Simulation summary

formula  system  method  remark  segregation energy from the film's middle (negative if favorable) [eV per Sm]
free-standing (001) slab of polar orthorhombic (Pca21) HfO2 with 6 cation layers  P ∥ c, 1×2 supercell of area 52 Å², 2 OH⁻/H⁺ adsorbate pairs on the +/− polar faces, 2 Sm on Hf sites plus 1 V_O, dopants in the first cation layer at the + face  LDA on r2SCAN+rVV10 geometries  the same calculation in r2SCAN+rVV10 missed its lab check; includes a lasting rearrangement of the host; the doped film is only metastable with the dopants in the middle  -0.358